Calculated properties

PET-OMat-S (machine-learned potential) predicts that GeSiN2O [Cm, monoclinic] has a volume of 13.1 Å³ per atom.
PET-OMat-S (machine-learned potential) gives PdNi6CuIn4 [Pmm2, orthorhombic] a volume of 16.4 Å³ per atom.
PBE gives Ti2SiGe [Pmmm, orthorhombic] (+1% biaxial strain in the (001) plane) a volume of 15.6 Å³ per atom.
Stillinger-Weber (force field) gives CdHgSeTe [P3m1] (-1% uniaxial strain along [0001]) a volume of 30.5 Å³ per atom.